Calculated properties

PBEsol gives the band of the antisymmetric C-H stretch of CH3 bonded to C (12 modes per cell) at the reacting site after the step O-H* + Hf(OiPr)4 → O-Hf(OiPr)3* + iPrOH on SiO2(101) (α-cristobalite, 4.9 single silanols/nm²) (simulation cell of 1.6 nm²) (remark: another conformer than in r2SCAN+rVV10; the product may have lower forms) a mean length of the stretching bonds of 1.103 Å.
r²SCAN+rVV10 gives the band of the Ru-O stretch of O bonded to three Ru and Ti (the lower in wavenumber of 2 such; 2 modes per cell) at the reacting site after the step Ti(NMe2)4 → Ti(NMe2)3* + NMe2* on (2×2)-O/Ru(0001), 0.25 ML in hcp hollow sites (simulation cell of 1.0 nm²) (remark: the product may have lower forms) a mean length of the stretching bonds of 2.091 Å, a Cartesian force constant between the bond's two atoms (along the bond) of 5.6 eV/Å² and a share of the named motion in the band of 76 %.
PBEsol gives the band of the Mo-O stretch of O bonded to Mo and Si (mixed with the Si-O stretch of O bonded to Mo and Si; bend of OH bonded to Si; one mode per cell) at the reacting site after the step O-H* + MoO2Cl2 → O-MoO2Cl* + HCl on Si(111), with one OH on each top Si atom (1.2 nm² cell) (remark: an idealized termination; the product may have lower forms) a mean length of the stretching bonds of 1.809 Å.
rev-vdW-DF2 gives the band of the Mo-O stretch of O bonded to Al and Mo (one mode per cell) at the reacting site before the step O-MoCl4* + H2O → O-MoCl3(OH)* + HCl (earlier: MoCl5 binds at O-H and loses Cl as HCl) on hydroxylated α-Al2O3(0001), with 15.3 bridging OH per nm² (1.4 nm² cell) a mean length of the stretching bonds of 1.720 Å.
PBEsol predicts that the band of the symmetric C-H stretch of CH3 bonded to Al (one mode per cell) at the reacting site after the step O-H* + O-AlMe2* → (O)2AlMe* + CH4 (earlier: AlMe3 monomer binds at O-H and loses Me as CH4) on amorphous InGaZnO4 with 6.9 OH per nm² (1.2 nm² cell) (remark: one small patch, and a learned potential made the glass; another conformer than in r2SCAN+rVV10; the product may have lower forms) has a mean length of the stretching bonds of 1.104 Å.
r²SCAN+rVV10 predicts that the band of the N-H stretch of weakly hydrogen-bonded NH bonded to two Si (one mode per cell) at the reacting site after the step N-H* + N-HfCl3* → (N)2HfCl2* + HCl (earlier: HfCl4 binds at N-H and loses Cl as HCl) on β-Si3N4(0001) with 6.0 NH2 and 6.0 NH per nm² (1.5 nm² cell) (remark: the product may have lower forms) has a mean length of the stretching bonds of 1.019 Å, a Cartesian force constant between the bond's two atoms (along the bond) of 39.2 eV/Å² and a hydrogen-bond length from H to N of 2.55 Å.
r²SCAN+rVV10 predicts that the band of the antisymmetric C-H stretch of CH3 bonded to C (mixed with the C-H stretch of CH bonded to two C and two Mo; one mode per cell) at the reacting site after the step Pt(MeCp)Me3 → Pt(MeCp)Me2* + Me* on bare (110)-oriented Mo (simulation cell of 1.1 nm²) (remark: other bonds also changed, which the equation doesn't show; the product may have lower forms) has a mean length of the stretching bonds of 1.094 Å, a Cartesian force constant between the bond's two atoms (along the bond) of 29.6 eV/Å² and a share of the named motion in the band of 72 %.
r²SCAN+rVV10 predicts that the band of the O-Si stretch of SiH bonded to Hf and two O (one mode per cell) at the reacting site after the step O-H* + SiH3(NSi2H6) → O-SiH3* + disilazane on hydroxyl-terminated monoclinic HfO2(-111) with 2.3 terminal and 2.3 bridged OH per nm² (simulation cell of 1.3 nm²) (remark: the product may have lower forms) has a mean length of the stretching bonds of 1.707 Å, a Cartesian force constant between the bond's two atoms (along the bond) of 14.8 eV/Å² and a share of the named motion in the band of 56 %.